| formula | symmetry | case | theory | result |
|---|---|---|---|---|
| Ti3BO | Pmn21 | - | r²SCAN | shear modulus 132 GPa; Young's modulus 323 GPa |
| intermetallic ScRu2Ga | P4/mmm, No. 123 | (102) surface | r²SCAN | surface energy 1.96 J/m2 |